## AsGaIn$_2$Sb$_2$ [P3m1]
PBE results
elastic constant C44: 21.09 GPa
Poisson's ratio (Hill average): 0.268
Vickers hardness (empirical estimate): 3.504 GPa
longitudinal speed of sound in a polycrystal: 3.703 km/s
transverse speed of sound in a polycrystal: 2.085 km/s
elastic Debye temperature: 217.5 K

## GaInLu$_2$O$_6$ [P-6m2]
SevenNet-0 (machine-learned potential) results
elastic constant C44: 75.51 GPa

## AlRu [Pm-3m], using the HfRu cell parameters
PBEsol results
elastic constant C44: 57.67 GPa
Poisson's ratio (Hill average): 0.189
longitudinal speed of sound in a polycrystal: 4.588 km/s
transverse speed of sound in a polycrystal: 2.840 km/s
elastic Debye temperature: 366.0 K

## InGaAlAs3 [P3m1]
MACE-MPA-0 (machine-learned potential) results
elastic constant C44: 22.15 GPa
Poisson's ratio (Hill average): 0.310
Vickers hardness (empirical estimate): 3.892 GPa
longitudinal speed of sound in a polycrystal: 4.447 km/s
transverse speed of sound in a polycrystal: 2.331 km/s
elastic Debye temperature: 263.9 K

## Mg$_3$Si$_2$Y [P6/mmm]
PET-OMat-S (machine-learned potential) results
elastic constant C44: 40.70 GPa

## Hg$_2$SeTe [P-4m2], using the Cd$_2$SeTe cell parameters
PBE results
remark: doubtful
elastic constant C44: 12.06 GPa
Poisson's ratio (Hill average): 0.392
longitudinal speed of sound in a polycrystal: 2.708 km/s
transverse speed of sound in a polycrystal: 1.143 km/s
elastic Debye temperature: 119.5 K

## Cr3Re [P4/mmm]
PET-OMat-S (machine-learned potential) results
elastic constant C44: 116.0 GPa
Poisson's ratio (Hill average): 0.289
longitudinal speed of sound in a polycrystal: 6.074 km/s
transverse speed of sound in a polycrystal: 3.306 km/s
elastic Debye temperature: 472.3 K

## aluminum phosphide (AlP) [R-3m]
PET-OMat-S+D3(BJ) (machine-learned potential) results
elastic constant C44: 35.93 GPa
Poisson's ratio (Hill average): 0.272
Vickers hardness (empirical estimate): 6.363 GPa
longitudinal speed of sound in a polycrystal: 7.619 km/s
transverse speed of sound in a polycrystal: 4.266 km/s
elastic Debye temperature: 514.2 K
expt.: AlP (F-43m): Debye temperature = 687 K (300 K); AlP (zincblende, F-43m): Vickers hardness = 9.4 GPa